Simulation summary

Crystal & System & Method & Result \\
\hline
first transition state in the aqueous cleavage of the Si-O bond of Si(OH)2-O in the ring Si(OH)2O(Si(OH)2O)3 (a cluster model of SiO2) by F⁻ & 3 further explicit waters, etchant at 1 mol/L, associative path; at this point: Si-F forms & B3LYP-D4/C-PCM & Si-O distance (bond to the leaving group) 1.633 Å; magnitude of the imaginary frequency 184 cm-1; Si-F distance (forming bond) 2.141 Å; angle between the forming bond and the bond to the leaving group 84 degrees \\
the second transition state in the aqueous cleavage of the Si-O bond of Si(OSiH3)3-OH (a cluster model of SiO2) by two HF & 3 further explicit waters, etchant at 1 mol/L, its parts already together, associative path; at this point: 2 H transfers & B3LYP-D4/C-PCM & Si-O distance (bond to the leaving group) 1.696 Å; magnitude of the imaginary frequency 183 cm-1 \\
second transition state in the aqueous cleavage of the Si-O bond of Si(OSiH3)2(CH3)-OSiH3 (a cluster model of a low-k organosilicate) by water (helped by H3PO4) & 3 further explicit waters, etchant at 1 mol/L, associative path; at this point: Si-O breaks and 2 H transfers & B3LYP-D4/C-PCM & Si-O distance (bond to the leaving group) 2.266 Å; magnitude of the imaginary frequency 89 cm-1 \\
second intermediate in the aqueous cleavage of the Si-O bond of SiF3-OPO(OH)2 (a cluster model of phosphosilicate glass) by HF2⁻ & 3 further explicit waters, etchant at 1 mol/L, associative path; at this point: adduct & B3LYP-D4/C-PCM & Si-O distance (bond to the leaving group) 1.678 Å \\
first transition state in the aqueous cleavage of the Si-O bond of SiH(SiH3)2-OH (a cluster model of silicon) by HF2⁻ & 3 further explicit waters, etchant at 1 mol/L, associative path; at this point: Si-F forms and 2 H transfers & B3LYP-D4/C-PCM & Si-O distance (bond to the leaving group) 1.690 Å; magnitude of the imaginary frequency 114 cm-1; Si-F distance (forming bond) 2.154 Å; angle between the forming bond and the bond to the leaving group 84 degrees \\
the second transition state in the aqueous cleavage of the Si-O bond of Si(OH)2F-OSi(OH)3 (a cluster model of SiO2) by NH3 & 3 further explicit waters, etchant at 1 mol/L, associative path; at this point: Si-O forms & B3LYP-D4/C-PCM & Si-O distance (bond to the leaving group) 1.683 Å; magnitude of the imaginary frequency 60 cm-1; Si-O distance (forming bond) 2.953 Å; angle between the forming bond and the bond to the leaving group 73 degrees \\
first intermediate in the aqueous cleavage of the Si-O bond of Si(OH)2F-OSi(OH)3 (a cluster model of SiO2) by HF with H3PO4 & 3 further explicit waters, etchant at 1 mol/L, its parts already together, associative path; at this point: adduct & B3LYP-D4/C-PCM & Si-O distance (bond to the leaving group) 1.659 Å \\
gas-phase reaction Si(CH3)3(N(CH3)2) + B(OH)(OSiH3)2 → Si(CH3)3(OB(OSiH3)2) + HN(CH3)2 & second reactant: a molecular model of boron's hydroxyl; surface modeled: silica & ωB97X-D3(BJ) & Si-O distance (new bond in the first product) 1.68 Å; Si-O Mayer bond order (new bond in the first product) 1.01; Hirshfeld charge on the Si at the reaction site in the first product 0.46 e; H-N distance (new bond in the second product) 1.01 Å; H-N Mayer bond order (new bond in the second product) 0.98 \\
intermediate for Si-O bond breaking in aqueous H₃PO₄ etching of SiO₂ (cluster model Si(OSiH₃)₂(OH)-OSiH₃) & 3 further explicit waters, etchant at 1 mol/L, associative path; at this point: adduct & B3LYP-D4/C-PCM & Si-O distance (bond to the leaving group) 1.994 Å \\
the second intermediate in the aqueous cleavage of the Si-O bond of Si(OSiH3)2(OH)-OSiH3 (a cluster model of SiO2) by H3PO4 with H3O⁺ & 3 further explicit waters, etchant at 1 mol/L, its parts already together, associative path; at this point: adduct & B3LYP-D4/C-PCM & Si-O distance (bond to the leaving group) 1.631 Å \\
[H₂O···SiH(OSiH₃)₃]‡ transition state on the gas-phase pathway to H₂ + Si(OH)(OSiH₃)₃ & singlet path; second reactant: a molecular model of a hydride; surface modeled: silica & ωB97X-D3(BJ) & Si-O distance (forming bond) 1.83 Å; Si-O Mayer bond order (forming bond) 0.76 \\
third intermediate in the aqueous cleavage of the Si-O bond of SiF2-O in the ring SiF2O(SiH2O)4 (a cluster model of SiO2) by water & 3 further explicit waters, in pure water, associative path; at this point: adduct & B3LYP-D4/C-PCM & Si-O distance (bond to the leaving group) 1.884 Å \\
first intermediate in the aqueous cleavage of the Si-O bond of SiF2-O in the ring SiF2O(SiH2O)2 (a cluster model of strained SiO2) by acid hydrolysis with H3O⁺ & 3 further explicit waters, etchant at 1 mol/L, associative path; at this point: adduct & B3LYP-D4/C-PCM & Si-O distance (bond to the leaving group) 1.704 Å \\
second transition state in the aqueous cleavage of the Si-O bond of Si(OH)2-O in the ring Si(OH)2O(Si(OH)2O) (a cluster model of strained SiO2) by OH⁻ & 3 further explicit waters, etchant at 1 mol/L, associative path; at this point: Si-O breaks & B3LYP-D4/C-PCM & Si-O distance (bond to the leaving group) 2.135 Å; magnitude of the imaginary frequency 156 cm-1 \\
gaseous Si(OMe)3(StBu)⁺ & doublet, cation of: (tert-butanethiolato)trimethoxysilane & ωB97X-D3(BJ) & Si-O distance (center to ligand) 1.596 Å; Si-S distance 2.252 Å; smallest O-Si-O angle 113 degrees; largest O-Si-O angle 117 degrees; smallest O-Si-S angle 100 degrees; largest O-Si-S angle 107 degrees \\
transition state 3 in the aqueous-phase Si–O scission of the SiO₂ model cluster Si(OH)₂F-OSi(OH)₃ by HF & 3 further explicit waters, etchant at 1 mol/L, associative path; at this point: Si-O breaks & B3LYP-D4/C-PCM & Si-O distance (bond to the leaving group) 2.277 Å; magnitude of the imaginary frequency 92 cm-1 \\